DFT results

hydroxylated m-HfO2(-111) with 2.3 terminal OH, 2.3 bridging OH and 2.3 H2O per nm², C atom (bonded to H, N and C; one of 2 alike) of intact adsorbed pyridine, coverage 0.76 per nm² by HSE06 ΔSCF on r2SCAN+rVV10 geometries (remark: not checked against measurements) -> core-level C 1s binding-energy shift relative to C bonded to H, N and C in gaseous pyridine -0.23 eV